Computed values

| Formula | System | Method | Remark | O K-edge XANES onset energy at σ = 0.25 Mb [eV] | Centre of gravity of the oxygen K-edge X-ray absorption spectrum over 528–548 eV [eV] | Photon energy of the 1st of 4 absorption maxima at the oxygen K edge [eV] | Position of the 2nd of 4 oxygen K-edge absorption peaks [eV] | Photon energy at the 3rd of 4 O K-edge absorption maxima [eV] | 4th peak energy in O K-XANES (of 4 peaks) [eV] |
|---|---|---|---|---|---|---|---|---|---|
| low-density amorphous InGaZnO₄ (5.53 g/cm³) | O atom (neighbours Ga at 1.83 Å (which has 5 O), In at 2.11 Å (6 O), In at 2.13 Å (5 O)), defect-free, quenched sample 2, 1 eV broadening, energy scale calibrated to ZnO's measured peak | r2SCAN with a full core hole | such values missed their lab check; a learned potential made the glass | 531.76 | 538.56 | 533.7 | 537.2 | 539.7 | 544.9 |